DFT results

At the r²SCAN level, MnCoAs (P-62m, hexagonal) shows a density ρ of 7.95 g/cm^3, an energy above the convex hull of competing phases of 50 meV atom⁻¹, a cohesive energy of 3.89 eV per atom and an electronic density of states at the Fermi level N(E_F) of 0.47 per eV per atom.

According to r²SCAN, Mg2Au (Pnma, orthorhombic) (no spin) has a density ρ of 7.16 g/cm^3, a cohesive energy of 2.80 eV per atom and an electronic density of states at the Fermi level N(E_F) of 0.339 per eV per atom.

According to r²SCAN, Ti3RuIr (I4mm, tetragonal) has a density ρ of 9.72 g/cm^3, a cohesive energy of 6.27 eV per atom and an electronic density of states at the Fermi level N(E_F) of 0.357 per eV per atom.

At the r2SCAN+U level, FeScRuO5 (C2/m, monoclinic) shows a density ρ of 4.58 g/cm^3 and an energy above the convex hull of competing phases of 102 meV atom⁻¹.

According to r²SCAN, LiMgGaAlPbBi (Pm, monoclinic) has a density ρ of 6.18 g/cm^3, an energy above the convex hull of competing phases of 48 meV atom⁻¹, a cohesive energy of 2.69 eV per atom and an electronic density of states at the Fermi level N(E_F) of 0.22 per eV per atom.

At the r2SCAN+U level, Sr2FeRuO6 (C2/m, monoclinic) shows a density ρ of 5.89 g/cm^3 and an energy above the convex hull of competing phases of -60 meV atom⁻¹.

According to r²SCAN, Pd5C3Bi (P-3, trigonal) has a density ρ of 9.97 g/cm^3, an energy above the convex hull of competing phases of 77 meV atom⁻¹, a cohesive energy of 5.12 eV per atom and an electronic density of states at the Fermi level N(E_F) of 0.33 per eV per atom.

At the r2SCAN+rVV10 level, Sc2Te2Se (R-3m, rhombohedral) shows a density ρ of 5.13 g/cm^3, an energy above the convex hull of competing phases of 72 meV atom⁻¹ and a cohesive energy of 4.78 eV per atom.

According to r²SCAN, Mg2MnWN4 (Pmn21) has a density ρ of 5.54 g/cm^3, an energy above the convex hull of competing phases of 50 meV atom⁻¹ and a cohesive energy of 5.14 eV per atom.

According to r2SCAN+U, LaCu3AlTc3O12 (P21/m, monoclinic) has a density ρ of 6.69 g/cm^3 and an energy above the convex hull of competing phases of 11 meV atom⁻¹.

According to r²SCAN, RaSnWO6 (P21/m, monoclinic) has a density ρ of 6.64 g/cm^3, an energy above the convex hull of competing phases of 146 meV atom⁻¹ and a cohesive energy of 5.66 eV per atom.

According to r²SCAN, Na14LaTcSi4O20 (I-4, tetragonal) has a density ρ of 3.16 g/cm^3, an energy above the convex hull of competing phases of 40 meV atom⁻¹ and a cohesive energy of 4.84 eV per atom.

According to r²SCAN, Sc3HfPt4PbBi3 (P-43m, cubic) has a density ρ of 11.77 g/cm^3, an energy above the convex hull of competing phases of 23 meV atom⁻¹, a cohesive energy of 5.21 eV per atom and an electronic density of states at the Fermi level N(E_F) of 0.01 per eV per atom.

According to r2SCAN+rVV10, BaV2OTe2 (P4/mmm, tetragonal) has a density ρ of 6.22 g/cm^3, an energy above the convex hull of competing phases of 138 meV atom⁻¹ and a cohesive energy of 4.85 eV per atom.

According to r2SCAN+U, BeAl2VO6 (Pnma, orthorhombic) has a density ρ of 4.03 g/cm^3 and an energy above the convex hull of competing phases of 13 meV atom⁻¹.

At the r²SCAN level, GaTi3N4 (P3m1) (no spin) shows a density ρ of 5.60 g/cm^3, a cohesive energy of 6.01 eV per atom and an electronic density of states at the Fermi level N(E_F) of 0.306 per eV per atom.